DFT results

Formula  Space group  Theory  Result
Mg2InSbN4  Pmn21  r2SCAN meta-GGA  static permittivity 9.5
Cr2GaRbO8  C2/m, no. 12  r2SCAN meta-GGA  energy above hull 0.0 meV/atom; cohesive energy 4.74 eV/atom; density 3.44 g/cm³
sulvanite Cu3NbTe4  P-43m  r2SCAN+rVV10  rms displacement along one axis at 298 K (Cu) 0.115 Å; rms displacement along one axis at 298 K (Nb) 0.083 Å; rms displacement along one axis at 298 K (Te) 0.101 Å
ZnCaSrN2  I4mm, no. 107  r2SCAN meta-GGA  percent change of axes for 1 percent of volume (a) 0.40; percent change of axes for 1 percent of volume (c) 0.21